{"formula": "ordered LiTa₀.₅Nb₀.₅O₃", "sg": "No. 146", "xc": "SevenNet-0+D3(BJ) (machine-learned potential)", "energy of mixing from LiTaO3 and LiNbO3 in the R3c structure [meV/atom]": 1.014}